First-principles data

Sr2N2Cl (C2/c), (010) surface, 8.1 Å film by GGA-PBEsol => calculated energy gap 0.23 eV
Cu3CrSe4 (P-43m, #215) by HSE => maximum local spin moment 2.413 μB
La6CN2 (P-1, #2) by LDA => electronic DOS in a window of about ±0.2 eV centered on the Fermi energy 0.776 states/eV per atom
Cu4Ni2Co (Immm, #71) by MACE-MPA-0 (machine-learned potential) => V/N 11.5 Å3/atom
CuCsS (Cmcm, #63), neutral S_Cu, 36 atoms per supercell by HSE (remark: doubtful) => total spin moment per cell 1 μB
SnInY (11-20) (P3m1, #156), 4.6 Å thick layer by vdW-DF-cx => electronic DOS in a window of about ±0.2 eV centered on the Fermi energy 0.720 states/eV per atom
NiCuTl2F6 (P4/mmm, #123) by PBEsol+DMFT (remark: not the ground state) => largest long-lived d-shell local moment in the paramagnetic state 1.932 μB, largest equal-time local magnetic moment of any d shell 1.950 μB
MgAs4 (P21/c, #14) by SCAN+rVV10 (remark: doubtful: it includes the strain energy of another functional's geometry) => formation energy per atom -0.28 eV atom⁻¹; vs measured: MgAs4 (P41212): formation enthalpy -126 kJ/mol, or -0.261 eV/atom (298 K)
C40 VSi2 (P6222, #180) by rev-vdW-DF2 (remark: doubtful: it includes the strain energy of another functional's geometry) => formation energy per atom -0.46 eV atom⁻¹; vs measured: formation enthalpy -125.52 kJ/mol (298 K)
Sr2Mg2Zn3CuSi4 (Cm) by PET-OMat-S (machine-learned potential) => Voigt–Reuss–Hill shear modulus 24.63 GPa, polycrystalline Young's modulus (Hill) 64.28 GPa, max. Γ phonon freq. (computed cell) 308.9 cm^-1, SrMgZn2Si2–SrMgCu2Si2 mixing energy (P-3m1 endmembers as reference) 1.879 meV atom⁻¹, ν_VRH 0.305, longitudinal sound speed in the polycrystalline material 4.597 km s⁻¹
BaCu2O3 (Cmmm), neutral O vacancy (3-fold site), 36-atom cell, from the pure elements by r²SCAN => E_f 1.91 eV
Pt7Mn (I4/mmm, #139), Fe_Mn, 1 in every 4 substituted by HSE (remark: doubtful) => total spin moment per cell 9.018 μB
Si3GeC4 (Cm) by BEEF-vdW (remark: doubtful: it includes the strain energy of another functional's geometry) => SiC–GeC mixing energy (P63mc endmembers as reference) 13.02 meV atom⁻¹
PtCuSb (010) (Cmce, #64), 12.0 Å thick layer by HSE => electronic DOS in a window of about ±0.2 eV centered on the Fermi energy 0.424 states/eV per atom
LaPt4Ni (P-31m), neutral La vacancy (next to 18 Pt), 36-atom cell by GGA-PBEsol => electronic DOS in a window of about ±0.4 eV centered on the Fermi energy 0.793 states/eV per atom
CuSeO4 (C2/c, #15), Ta_Se, 1 in every 6 substituted by HSE => calculated HOMO-LUMO gap 0.102 eV, total spin moment per cell 5 μB, maximum local spin moment 0.769 μB
VH4O2Cl2 (C2/m, #12) by r²SCAN+D3(BJ)-ATM (remark: not the ground state) => maximum local spin moment 2.399 μB
Zn4Rh2GeSi (P-6m2, #187), Pt_Rh (next to 3 Ge and 8 Zn), 1 in every 8 substituted by GGA-PBEsol => substitutional energy 0.08 eV
δ-WN (P-6m2, #187), Y_W, 1 in every 18 substituted by vdW-DF3-opt1 (remark: doubtful: it includes the strain energy of another functional's geometry) => substitutional energy -2.91 eV
HfSrO3 (R-3c, #167), neutral Sr_Hf, 40-atom supercell, elemental reference states by PET-OMat-S (machine-learned potential) => E_f 8.75 eV
Pb4GeTe5 (110) (I4, #79), 21.3 Å thick layer by N12 => calculated energy gap 1.00 eV
Ta6Nb6PdPt3 (R3) by mBEEF (remark: doubtful: it includes the strain energy of another functional's geometry) => formation energy per atom -0.42 eV atom⁻¹
PbSr4Se5 (I4/m, #87) by r²SCAN+SOC => calculated widest gap in the density of states around E_F 2.023 eV, calculated HOMO-LUMO gap 2.023 eV
YRh4Ge2 (P42/mnm), Cu substituting for Rh, 1 in 16 by HSE (remark: doubtful: it includes the strain energy of another functional's geometry) => substitutional energy 0.72 eV
FeCrTl2F6 (I4/mmm, #139), neutral F_i, 30 atoms per supercell by GGA-PBEsol => calculated HOMO-LUMO gap 0.043 eV
SiTe (Cmc21), sheet, 1 layer by rVV10 => calculated minimum direct energy gap 0.195 eV
Ta2W2S3Se5 (P3m1), neutral Se-on-W antisite (site 1 of 2), 48-atom cell by r²SCAN+SOC => electronic DOS in a window of about ±0.4 eV centered on the Fermi energy 0.379 states/eV per atom
RuWTa4 (110) (P4/mmm, #123), 4.5 Å thick layer by GGA-PBEsol => specific surface energy 2.97 J/m²
GaZr2 (10-10) (P63/mmc, #194), 12.5 Å thick layer by HSE => calculated energy gap 0.00 eV; vs measured: bulk GaZr2 (C16, I4/mcm): band gap 0 eV (a metal, no gap)
Ni7RhYMg3 (R3m, #160), Co_Rh, 1 in every 4 substituted by GGA-PBEsol => electronic DOS in a window of about ±0.4 eV centered on the Fermi energy 0.927 states/eV per atom, spin polarisation in the vicinity of the Fermi level -5.17 %, total spin moment per cell 2.451 μB, maximum local spin moment 0.978 μB
Cd3ZnS3Te (Cm), (010) surface, 8.3 Å film by HISS => conduction band minimum below the vacuum level 3.60 eV
GaAl5AuLa (P4mm, #99) by PET-OMAD-S (machine-learned potential) => V/N 19.3 Å3/atom